Calculated properties

r2SCAN+U gives NiVO3 [P-1] a ρ of 5.32 g cm⁻³ and an energy relative to competing phases of 43 meV atom⁻¹.

DFT-r2SCAN predicts that Li2CdGeSe4 [I-42m] has a ρ of 4.36 g cm⁻³, an energy relative to competing phases of 6 meV atom⁻¹ and a cohesive energy per atom of 3.16 eV/atom. In the lab, Li2CdGeSe4 (orthorhombic) shows a density of 4.357 g/cm³ (X-ray density).

DFT-r2SCAN gives Li3MoO3F3 [R3] a ρ of 3.62 g cm⁻³, an energy relative to competing phases of 21 meV atom⁻¹ and a cohesive energy per atom of 4.86 eV/atom.

DFT-PBE gives Sc2Fe3Co [P63/mmc] a ρ of 6.20 g cm⁻³, an energy relative to competing phases of 12 meV atom⁻¹, a cohesive energy per atom of 4.96 eV/atom and a density of states at the Fermi level of 0.66 per eV per atom.